Ce2Nd2O7 in Cmcm
functional: G0W0 with the Bethe-Salpeter equation (from r²SCAN)
remark: 4f levels left out
calculated optical gap by G0W0 and the Bethe-Salpeter equation: 3.01 eV
energy of the lowest direct exciton by G0W0 and the Bethe-Salpeter equation: 3.06 eV
calculated binding energy of the exciton that the optical gap counts: 0.78 eV

(100)-oriented V<sub>6</sub>SiSb surface in Pm-3, cubic
functional: r²SCAN
surface energy: 2.23 J/m²

AgCd<sub>2</sub>GaS<sub>4</sub> in I-42m, tetragonal
functional: HSE
calculated least direct gap: 2.13 eV
observed: AgCd2GaS4 (orthorhombic, Pmn21): optical gap = 2.15 eV (300 K)

(105)-oriented CaNi<sub>2</sub>Si<sub>2</sub> surface in I4/mmm, tetragonal, spin polarisation off
functional: r²SCAN
work function: 3.58 eV

BiInSe<sub>3</sub> in R3m, rhombohedral, neutral Se-site vacancy (VSe), in the selenium-rich limit
functional: HSE06+D3
defect formation energy: 1.93 eV

CsErZnTe3 in Cmcm, (011) surface
functional: r²SCAN
surface energy: 0.30 J/m²

(001)-oriented Ca<sub>5</sub>Si<sub>3</sub> surface in I4/mcm, tetragonal
functional: r²SCAN
work function: 3.90 eV

Ti3P-type Ta<sub>3</sub>Si
functional: r²SCAN
mean energy of a set of vacancies: 3.04 eV

ZrVP in Pnma, orthorhombic
functional: r²SCAN
net moment: 0.00 μB per atom

LaAgOTe in P4/nmm, tetragonal
functional: HSE
calculated band gap: 2.47 eV

Ta<sub>5</sub>Pd<sub>2</sub> in I4/mmm, tetragonal
functional: r²SCAN
energy of formation: -0.23 eV per atom

(100)-oriented Ni<sub>7</sub>Ge<sub>4</sub> surface in Cmcm, orthorhombic, spin polarisation off
functional: r²SCAN
surface energy: 1.50 J/m²